Simulation summary

Calculations on chalcopyrite lithium aluminum telluride with r²SCAN+rVV10 yield a density of 4.03 g/cm³ and an energy above competing phases of -56 meV/atom.

Calculations on NaMnAs in P-62m with r²SCAN yield a density of 4.35 g/cm³, an energy above competing phases of 187 meV/atom and a cohesive energy of 2.89 eV/atom. Experiment gives NaMnAs (Cu2Sb type, P4/nmm) a density of 4.09 g/cm³ (measured density).

With r²SCAN, we obtain for AuLa2Ni in Pmma a density of 8.76 g/cm³, an energy above competing phases of 17 meV/atom, a cohesive energy of 4.55 eV/atom and a states at Fermi level of 0.79 per eV per atom.

Calculations on HgPtS2 in C2/m with r²SCAN+rVV10 yield a density of 8.93 g/cm³ and a cohesive energy of 3.59 eV/atom.

Calculations on VFeSb in P-3m1 (no spin) with PBE yield a density of 8.49 g/cm³, a cohesive energy of 4.24 eV/atom and a states at Fermi level of 0.23 per eV per atom.

With r²SCAN, we obtain for FeO8RbW2 in P-3m1 a density of 5.01 g/cm³ and a cohesive energy of 5.86 eV/atom.

Calculations on ClPdS in C2/m with r²SCAN+rVV10 yield a density of 4.55 g/cm³ and a cohesive energy of 3.48 eV/atom.

Calculations on AsISr2 in R-3m with r²SCAN yield a density of 4.33 g/cm³ and a cohesive energy of 3.63 eV/atom.